* polar Pca2₁ phase of ZrO2 with 6.25 cat.% Ga and compensating vacancies on 1.56% of O sites, (001) film at +3% biaxial strain, one quasi-random Zr30Ga2O63 cell, uniform polarization reversal with oxygen crossing the cation planes, through Pbcm: r²SCAN+rVV10 (remark: the polar phase is strongly distorted) average relative displacement of anions and cations on polarization reversal 0.829 Å, effective charge per anion over the polarisation reversal path -2.08 e
* gaseous Nb(SiMe3)F4, name: tetrafluoro(trimethylsilyl)niobium: G0W0@ωB97X-D3(BJ)//ωB97X-D3(BJ) (remark: not checked against measurements) negative of the energy of occupied level 1 relative to vacuum, counted from the highest, degenerate levels grouped 9.4 eV, negative of the energy of occupied level 2 relative to vacuum, counted from the highest, degenerate levels grouped 11.4 eV, negative of the energy of occupied level 3 relative to vacuum, counted from the highest, degenerate levels grouped 13.9 eV, negative of the energy of occupied level 4 relative to vacuum, counted from the highest, degenerate levels grouped 14.1 eV, negative of the energy of occupied level 5 relative to vacuum, counted from the highest, degenerate levels grouped 14.4 eV, negative of the energy of occupied level 6 relative to vacuum, counted from the highest, degenerate levels grouped 14.4 eV